Computed values

Compound; Symmetry; System; Method; Remark; Result
Zr₂Al₂Si₂C₅; R-3m, #166; neutral Si-on-Zr antisite defect (Si_Zr), 33-atom cell, chemical potentials of the pure elements; PET-OMat-S (machine-learned potential); -; defect formation energy 4.02 eV
Cs₂SnHgBr₆(11-20) surface; R-3, #148; d_slab = 12.0 Å; HISS; -; calculated smallest direct gap 2.543 eV
MgScGa₆; P4/mmm, #123; Ge at the Ga position (Ge_Ga) (site 1 of 2), 1/24 substitution; HSE; doubtful: it includes the strain energy of another functional's geometry; substitution energy 0.20 eV
Pb₅Sn₂Se₂Te₅; Cm, #8; Ge at the Sn position (Ge_Sn) (next to 3 Se and 3 Te), 1/6 substitution; DD-r2SCANH; doubtful: the cells may differ in a second way, such as a distortion that only some of them made, so their differences needn't come from the stated change; "calculated largest eigenvalue gap in the neighborhood of the Fermi level 0.896 eV; calculated energy gap between occupied and unoccupied states 0.896 eV"
LaPdGa₂Si(100) surface; Imm2, #44; d_slab = 6.3 Å; HSE; doubtful: it includes the strain energy of another functional's geometry; surface formation energy 1.27 J m⁻²
MnPd₄(001) surface; I4/m, #87; d_slab = 7.8 Å; HSE; not the ground state; magnetization M 1.10 μB per atom
NbOBrI₂; C2, #5; Sn at the Nb position (Sn_Nb), 16.7% Sn-doped; r2SCAN+rVV10; doubtful; "net μ_spin per cell 0.236 μB; highest spin magnetic moment among all atomic sites 0.035 μB"
HfFeB₄(010) surface; Cmmm, #65; d_slab = 9.0 Å; DFT-LDA; -; calculated band gap 0.00 eV
VSnO4; I41md; (110) surface, 4.6 Å film; DFT-LDA; -; "DOS near EF (about ±0.2 eV) 0.228 states/eV per atom; highest spin magnetic moment among all atomic sites 0.000 μB"
Mo₄S₃Se₂Te₃; Pm, #6; -; r2SCAN+rVV10; -; "lattice constant a 5.754 Å; lattice parameter b 3.343 Å; lattice parameter c 13.54 Å"
Al₂GaPAs₂(010) surface; Imm2, #44; d_slab = 17.8 Å; DFT-LDA; -; EA 4.47 eV
Tl₂SiSe₃; P-1, #2; -; WC; doubtful: it includes the strain energy of another functional's geometry; E_f -0.42 eV per atom
MgCoZn₁₁; P-1, #2; neutral Zn vacancy (V_Zn) (next to 1 Co, 1 Mg and 12 Zn), 26-atom cell, chemical potentials of the pure elements; GGA-PBEsol; doubtful: a label or description may not fit the structure that was computed; defect formation energy 0.63 eV
CoPS(100) surface; Pmn2₁, #31; d_slab = 13.4 Å; MACE-MPA-0 (machine-learned potential); -; surface formation energy 1.18 J m⁻²
CsRbNa₂SeS; Imm2, #44; -; BLYP; doubtful: it includes the strain energy of another functional's geometry; alloy formation enthalpy from the P4mm parent compounds CsRbNa₂S₂ and CsRbNa₂Se₂ 2.617 meV atom⁻¹
Ti₆Ni₇Al₁₆; Fm-3m, #225; Sn at the Al position (Sn_Al) (12-fold site), 1/16 substitution; GGA-PBEsol; -; substitution energy 1.01 eV